DFT results

According to r2SCAN, Sr₂SmCu₂GaO₇ (Ima2) has a B/G ratio of 2.00, a longitudinal wave velocity of 5.85 km s⁻¹, a transverse wave speed c_T of 3.20 km s⁻¹, a mean sound velocity v_m of 3.57 km s⁻¹, a Debye temperature of 451 K and a minimal lattice thermal conductivity (k_min) of 1.2 W/m·K.
At the r2SCAN level, CaLaCu₃ (Cmcm) (remark: metallic, and in good metals electrons carry most of the heat) shows a B/G ratio of 3.20, a longitudinal wave velocity of 3.62 km s⁻¹, a transverse wave speed c_T of 1.70 km s⁻¹, a mean sound velocity v_m of 1.91 km s⁻¹, a Debye temperature of 204 K and a minimal lattice thermal conductivity (k_min) of 0.50 W/m·K.
At the r2SCAN+rVV10 level, BiIn₂S₄ (Imma) (remark: metallic, and in good metals electrons carry most of the heat) shows a B/G ratio of 6.25, a longitudinal wave velocity of 3.75 km s⁻¹, a transverse wave speed c_T of 1.36 km s⁻¹, a mean sound velocity v_m of 1.55 km s⁻¹, a Debye temperature of 156 K and a minimal lattice thermal conductivity (k_min) of 0.41 W/m·K.
According to r2SCAN+rVV10, Ba6Pd2As (C2/m) (remark: metallic, and in good metals electrons carry most of the heat) has a B/G ratio of 2.83, a longitudinal wave velocity of 2.09 km s⁻¹, a transverse wave speed c_T of 1.03 km s⁻¹, a mean sound velocity v_m of 1.15 km s⁻¹, a Debye temperature of 94 K and a minimal lattice thermal conductivity (k_min) of 0.17 W/m·K.
According to r2SCAN, B82-Zr₂Al (remark: metallic, and in good metals electrons carry most of the heat) has a B/G ratio of 1.84, a longitudinal wave velocity of 5.74 km s⁻¹, a transverse wave speed c_T of 3.22 km s⁻¹, a mean sound velocity v_m of 3.59 km s⁻¹, a Debye temperature of 390 K and a minimal lattice thermal conductivity (k_min) of 0.90 W/m·K.
At the r2SCAN+rVV10 level, Na₂CaHgSb₂ (Pmc2₁) shows a B/G ratio of 1.87, a longitudinal wave velocity of 3.34 km s⁻¹, a transverse wave speed c_T of 1.87 km s⁻¹, a mean sound velocity v_m of 2.08 km s⁻¹, a Debye temperature of 206 K and a minimal lattice thermal conductivity (k_min) of 0.43 W/m·K.
At the r2SCAN level, LaNi₂GaGe (P4/nmm) (remark: metallic, and in good metals electrons carry most of the heat) shows a B/G ratio of 3.27, a longitudinal wave velocity of 4.61 km s⁻¹, a transverse wave speed c_T of 2.15 km s⁻¹, a mean sound velocity v_m of 2.42 km s⁻¹, a Debye temperature of 279 K and a minimal lattice thermal conductivity (k_min) of 0.74 W/m·K.
At the r2SCAN level, Zr₆FeIn₂ (P6̄2m) (remark: metallic, and in good metals electrons carry most of the heat) shows a B/G ratio of 2.03, a longitudinal wave velocity of 4.78 km s⁻¹, a transverse wave speed c_T of 2.61 km s⁻¹, a mean sound velocity v_m of 2.91 km s⁻¹, a Debye temperature of 310 K and a minimal lattice thermal conductivity (k_min) of 0.71 W/m·K.
At the r2SCAN level, AgScTiS₄ (Imma) shows a B/G ratio of 3.04, a longitudinal wave velocity of 5.49 km s⁻¹, a transverse wave speed c_T of 2.62 km s⁻¹, a mean sound velocity v_m of 2.95 km s⁻¹, a Debye temperature of 320 K and a minimal lattice thermal conductivity (k_min) of 0.79 W/m·K.
According to r2SCAN+rVV10, SeS2 (C2) has a B/G ratio of 2.22, a longitudinal wave velocity of 2.99 km s⁻¹, a transverse wave speed c_T of 1.59 km s⁻¹, a mean sound velocity v_m of 1.77 km s⁻¹, a Debye temperature of 176 K and a minimal lattice thermal conductivity (k_min) of 0.38 W/m·K.
At the r2SCAN level, Na₃B₂₀ (Cmmm) (remark: metallic, and in good metals electrons carry most of the heat) shows a B/G ratio of 1.40, a longitudinal wave velocity of 11.6 km s⁻¹, a transverse wave speed c_T of 7.01 km s⁻¹, a mean sound velocity v_m of 7.75 km s⁻¹, a Debye temperature of 1090 K and a minimal lattice thermal conductivity (k_min) of 3.2 W/m·K.
At the r2SCAN level, TiV₄Mo (F4̄3m) (remark: metallic, and in good metals electrons carry most of the heat) shows a B/G ratio of 8.36, a longitudinal wave velocity of 5.79 km s⁻¹, a transverse wave speed c_T of 1.86 km s⁻¹, a mean sound velocity v_m of 2.12 km s⁻¹, a Debye temperature of 259 K and a minimal lattice thermal conductivity (k_min) of 0.90 W/m·K.
According to r2SCAN, VPtGe (P2₁/m) (remark: metallic, and in good metals electrons carry most of the heat) has a B/G ratio of 2.39, a longitudinal wave velocity of 4.70 km s⁻¹, a transverse wave speed c_T of 2.43 km s⁻¹, a mean sound velocity v_m of 2.72 km s⁻¹, a Debye temperature of 331 K and a minimal lattice thermal conductivity (k_min) of 0.88 W/m·K.
At the r2SCAN+U level, MgV(CO3)2 (R-3) shows a B/G ratio of 1.77, a longitudinal wave velocity of 7.91 km s⁻¹, a transverse wave speed c_T of 4.49 km s⁻¹, a mean sound velocity v_m of 4.99 km s⁻¹, a Debye temperature of 700 K and a minimal lattice thermal conductivity (k_min) of 2.1 W/m·K.
At the r2SCAN level, La₆Sb₄O₁₂Se₃ (Fd3̄m) shows a B/G ratio of 2.51, a longitudinal wave velocity of 4.67 km s⁻¹, a transverse wave speed c_T of 2.38 km s⁻¹, a mean sound velocity v_m of 2.67 km s⁻¹, a Debye temperature of 300 K and a minimal lattice thermal conductivity (k_min) of 0.75 W/m·K.
According to r2SCAN, KNaSO₄ (P3m1) has a B/G ratio of 1.93, a longitudinal wave velocity of 5.01 km s⁻¹, a transverse wave speed c_T of 2.77 km s⁻¹, a mean sound velocity v_m of 3.09 km s⁻¹, a Debye temperature of 383 K and a minimal lattice thermal conductivity (k_min) of 1.0 W/m·K.